Relaxed structures from a DFT study of N2 adsorbed on bare Pt(111)

They can include metastable forms and reference structures, such as a clean host or a free molecule. Learned potentials proposed many of the starting structures, and made any amorphous part.

A slab (N2Pt64), relaxed in r2SCAN+rVV10 with the first 32 atoms held:
66
Lattice="11.1024 0 0 -5.5512 9.615 0 0 0 24" pbc="T T F"
Pt 0 1.603 5
Pt 2.776 1.603 5
Pt 5.551 1.603 5
Pt 8.327 1.603 5
Pt -1.388 4.006 5
Pt 1.388 4.006 5
Pt 4.163 4.006 5
Pt 6.939 4.006 5
Pt -2.776 6.41 5
Pt 0 6.41 5
Pt 2.776 6.41 5
Pt 5.551 6.41 5
Pt -4.163 8.814 5
Pt -1.388 8.814 5
Pt 1.388 8.814 5
Pt 4.163 8.814 5
Pt 1.388 0.801 7.266
Pt 4.163 0.801 7.266
Pt 6.939 0.801 7.266
Pt 9.715 0.801 7.266
Pt 0 3.205 7.266
Pt 2.776 3.205 7.266
Pt 5.551 3.205 7.266
Pt 8.327 3.205 7.266
Pt -1.388 5.609 7.266
Pt 1.388 5.609 7.266
Pt 4.163 5.609 7.266
Pt 6.939 5.609 7.266
Pt -2.776 8.012 7.266
Pt 0 8.012 7.266
Pt 2.776 8.012 7.266
Pt 5.551 8.012 7.266
Pt 0 0 9.509
Pt 5.551 0.003 9.508
Pt -1.383 2.405 9.498
Pt 1.383 2.405 9.498
Pt 4.161 2.403 9.507
Pt 6.941 2.403 9.506
Pt 2.778 4.806 9.508
Pt 5.551 4.811 9.506
Pt 8.324 4.807 9.508
Pt -4.16 7.215 9.499
Pt 4.16 7.215 9.499
Pt -2.777 9.61 9.498
Pt 2.777 9.611 9.498
Pt 0 4.829 9.55
Pt -1.37 7.201 9.551
Pt 1.37 7.201 9.551
Pt -0.001 1.598 11.792
Pt 2.773 1.602 11.789
Pt 5.551 1.612 11.792
Pt 8.328 1.602 11.789
Pt -1.412 3.969 11.778
Pt 1.411 3.969 11.778
Pt 4.171 4.003 11.792
Pt 6.931 4.003 11.792
Pt -2.82 6.409 11.779
Pt 2.82 6.409 11.778
Pt 5.551 6.413 11.79
Pt -4.169 8.817 11.792
Pt 4.168 8.818 11.792
Pt -1.409 8.854 11.779
Pt 1.408 8.854 11.779
Pt -0.001 6.411 11.922
N 0.002 6.408 13.869
N 0.003 6.405 14.973

A slab (N2Pt64), relaxed in rev-vdW-DF2 with the first 32 atoms held:
66
Lattice="11.1835 0 0 -5.5917 9.6852 0 0 0 24.1752" pbc="T T F"
Pt 0 1.615 5.037
Pt 2.796 1.615 5.037
Pt 5.591 1.615 5.037
Pt 8.388 1.615 5.037
Pt -1.398 4.035 5.037
Pt 1.398 4.035 5.037
Pt 4.193 4.035 5.037
Pt 6.99 4.035 5.037
Pt -2.796 6.457 5.037
Pt 0 6.457 5.037
Pt 2.796 6.457 5.037
Pt 5.592 6.457 5.037
Pt -4.193 8.878 5.037
Pt -1.398 8.878 5.037
Pt 1.398 8.878 5.037
Pt 4.193 8.878 5.037
Pt 1.398 0.807 7.319
Pt 4.193 0.807 7.319
Pt 6.99 0.807 7.319
Pt 9.786 0.807 7.319
Pt 0 3.228 7.319
Pt 2.796 3.228 7.319
Pt 5.592 3.228 7.319
Pt 8.388 3.228 7.319
Pt -1.398 5.65 7.319
Pt 1.398 5.65 7.319
Pt 4.193 5.65 7.319
Pt 6.99 5.65 7.319
Pt -2.796 8.07 7.319
Pt 0 8.07 7.319
Pt 2.796 8.07 7.319
Pt 5.592 8.07 7.319
Pt 2.796 0.003 9.576
Pt 8.388 0.001 9.578
Pt 1.397 2.421 9.575
Pt 4.196 2.421 9.575
Pt 6.995 2.423 9.567
Pt 9.781 2.423 9.568
Pt 0.002 4.842 9.576
Pt 2.796 4.846 9.575
Pt 5.591 4.842 9.576
Pt -2.795 4.864 9.619
Pt -4.175 7.254 9.619
Pt -1.416 7.254 9.619
Pt 1.395 7.268 9.568
Pt 4.197 7.268 9.568
Pt 0.002 9.681 9.567
Pt 5.591 9.681 9.568
Pt -0.001 1.615 11.871
Pt 2.797 1.625 11.874
Pt 5.594 1.615 11.871
Pt 8.388 1.611 11.874
Pt -1.374 4.001 11.861
Pt 1.406 4.033 11.874
Pt 4.187 4.033 11.874
Pt 6.967 4.001 11.861
Pt 0.044 6.457 11.861
Pt 2.797 6.46 11.871
Pt 5.549 6.457 11.861
Pt -4.213 8.918 11.861
Pt -1.377 8.918 11.861
Pt 1.403 8.883 11.874
Pt 4.19 8.883 11.874
Pt -2.795 6.459 12.011
N -2.795 6.458 13.97
N -2.795 6.457 15.083

A slab (N2Pt64), relaxed in vdW-DF2 with the first 32 atoms held:
66
Lattice="11.6431 0 0 -5.8215 10.0832 0 0 0 25.1688" pbc="T T F"
Pt 0 1.681 5.244
Pt 2.911 1.681 5.244
Pt 5.821 1.681 5.244
Pt 8.732 1.681 5.244
Pt -1.456 4.201 5.244
Pt 1.456 4.201 5.244
Pt 4.366 4.201 5.244
Pt 7.277 4.201 5.244
Pt -2.911 6.722 5.244
Pt 0 6.722 5.244
Pt 2.911 6.722 5.244
Pt 5.821 6.722 5.244
Pt -4.366 9.243 5.244
Pt -1.456 9.243 5.244
Pt 1.456 9.243 5.244
Pt 4.366 9.243 5.244
Pt 1.456 0.84 7.62
Pt 4.366 0.84 7.62
Pt 7.277 0.84 7.62
Pt 10.188 0.84 7.62
Pt 0 3.361 7.62
Pt 2.911 3.361 7.62
Pt 5.821 3.361 7.62
Pt 8.732 3.361 7.62
Pt -1.456 5.882 7.62
Pt 1.456 5.882 7.62
Pt 4.366 5.882 7.62
Pt 7.277 5.882 7.62
Pt -2.911 8.402 7.62
Pt 0 8.402 7.62
Pt 2.911 8.402 7.62
Pt 5.821 8.402 7.62
Pt 2.908 -0.001 9.967
Pt 8.73 -0.001 9.972
Pt 1.449 2.518 9.966
Pt 4.367 2.518 9.966
Pt 7.282 2.522 9.956
Pt 10.178 2.522 9.956
Pt -0.002 5.04 9.966
Pt 2.908 5.045 9.966
Pt 5.818 5.04 9.967
Pt -2.913 5.069 10.026
Pt -4.345 7.547 10.027
Pt -1.482 7.548 10.026
Pt 1.447 7.567 9.957
Pt 4.369 7.567 9.957
Pt 0 10.075 9.956
Pt 5.817 10.075 9.956
Pt -0.01 1.676 12.37
Pt 2.905 1.692 12.371
Pt 5.82 1.676 12.37
Pt 8.726 1.67 12.376
Pt -1.427 4.147 12.352
Pt 7.237 4.146 12.352
Pt 1.461 4.192 12.371
Pt 4.348 4.192 12.371
Pt 0.057 6.717 12.352
Pt 2.905 6.725 12.37
Pt 5.753 6.717 12.353
Pt 1.456 9.245 12.376
Pt 4.353 9.245 12.376
Pt -4.401 9.297 12.352
Pt -1.433 9.297 12.353
Pt -2.918 6.719 12.512
N -2.92 6.718 14.579
N -2.928 6.713 15.689

A slab (N2Pt64), relaxed in RPBE with the first 32 atoms held:
66
Lattice="11.2922 0 0 -5.6461 9.7794 0 0 0 24.4104" pbc="T T F"
Pt 0 1.63 5.085
Pt 2.824 1.63 5.085
Pt 5.646 1.63 5.085
Pt 8.469 1.63 5.085
Pt -1.412 4.074 5.085
Pt 1.412 4.074 5.085
Pt 4.234 4.074 5.085
Pt 7.058 4.074 5.085
Pt -2.824 6.52 5.085
Pt 0 6.52 5.085
Pt 2.823 6.52 5.085
Pt 5.646 6.52 5.085
Pt -4.234 8.965 5.085
Pt -1.412 8.965 5.085
Pt 1.412 8.965 5.085
Pt 4.234 8.965 5.085
Pt 1.412 0.815 7.39
Pt 4.234 0.815 7.39
Pt 7.058 0.815 7.39
Pt 9.881 0.815 7.39
Pt 0 3.26 7.39
Pt 2.823 3.26 7.39
Pt 5.646 3.26 7.39
Pt 8.469 3.26 7.39
Pt -1.412 5.705 7.39
Pt 1.412 5.705 7.39
Pt 4.234 5.705 7.39
Pt 7.058 5.705 7.39
Pt -2.824 8.149 7.39
Pt 0 8.149 7.39
Pt 2.823 8.149 7.39
Pt 5.646 8.149 7.39
Pt 2.823 0.002 9.665
Pt 8.469 0 9.667
Pt 1.409 2.444 9.664
Pt 4.237 2.444 9.664
Pt 7.063 2.447 9.656
Pt 9.875 2.447 9.656
Pt -2.823 4.915 9.717
Pt 0.001 4.889 9.665
Pt 2.823 4.893 9.665
Pt 5.645 4.889 9.665
Pt -4.213 7.322 9.717
Pt -1.434 7.322 9.717
Pt 1.407 7.339 9.656
Pt 4.238 7.339 9.657
Pt 0.001 9.774 9.656
Pt 5.645 9.774 9.656
Pt -0.002 1.63 11.983
Pt 2.823 1.641 11.986
Pt 5.648 1.63 11.983
Pt 8.469 1.625 11.986
Pt -1.386 4.035 11.97
Pt 7.031 4.035 11.97
Pt 1.42 4.071 11.986
Pt 4.226 4.071 11.986
Pt 0.049 6.519 11.97
Pt 2.823 6.523 11.984
Pt 5.597 6.519 11.97
Pt -4.258 9.009 11.97
Pt -1.389 9.009 11.971
Pt 1.417 8.969 11.987
Pt 4.229 8.969 11.987
Pt -2.823 6.521 12.155
N -2.822 6.521 14.133
N -2.823 6.52 15.251
